With r²SCAN+U, we obtain for BaNiO3 (R-3m) a bulk modulus K of 105 GPa.